* bare anatase TiO2(101), N atom (bonded to N and O) of intact adsorbed N2O, coverage 0.86 per nm²: r2SCAN ΔSCF on r2SCAN+rVV10 geometries (remark: not checked against measurements) initial-state part of the N 1s shift (relative to N bonded to N and O in gaseous N2O) 0.89 eV